HgNi<sub>2</sub>F<sub>6</sub> in P-31m, #162 was studied in r2SCAN+U, where its calculated minimum direct band gap equals 2.71 eV and its calculated band-gap energy (incl. SOC) equals 2.50 eV.
KCeCu2F8 in I422 was studied in hybrid DFT (HSE06), where its calculated minimum direct band gap equals 1.93 eV.
Within hybrid DFT (HSE06), ScCrF5 in P21/c is found to have a calculated minimum direct band gap of 4.64 eV.
RbHfSe3 in No. 12 was studied in hybrid DFT (HSE06), where its calculated minimum direct band gap equals 0.85 eV, its calculated band-gap energy (incl. SOC) equals 0.77 eV and its calculated direct gap E<sub>g</sub>,dir with spin-orbit coupling included equals 0.84 eV.